1. 2×1-reconstructed (100) face of silicon with one hydrogen atom chemisorbed on every dimer atom, band of the bend of SiH bonded to three Si (2 modes per cell) at the reacting site after the step Si-H* + HfI4 → Si-HfI3* + HI, 1.2 nm² surface cell: rev-vdW-DF2 (remark: not checked against measurements; the product may have lower forms) infrared intensity (per cell, field normal to the surface) 0.3 km/mol